- Sb$_2$Te$_3$, recoiling Te atom, tetradymite structure, primary knock-on atom coordinated by 3 Sb, 140-atom simulation cell at 0 K with the r2SCAN+rVV10 lattice, Miller-Bravais recoil direction [0.93 -1 0.07 0.06], 19° from the nearest bond direction, straight-line path passing 1.0 Å from the Sb atom 2.8 Å ahead: r²SCAN molecular dynamics (remark: not checked against measurements; from the kinematics of one head-on collision with a free atom) minimum incident H ion energy to transfer the threshold displacement energy (any surviving defect) 579 eV, minimum incident He ion energy to transfer the threshold displacement energy (any surviving defect) 153 eV, minimum incident B ion energy to transfer the threshold displacement energy (any surviving defect) 62.5 eV, minimum incident F ion energy to transfer the threshold displacement energy (any surviving defect) 39.9 eV, minimum incident Ar ion energy to transfer the threshold displacement energy (any surviving defect) 24.8 eV, minimum incident As ion energy to transfer the threshold displacement energy (any surviving defect) 19.3 eV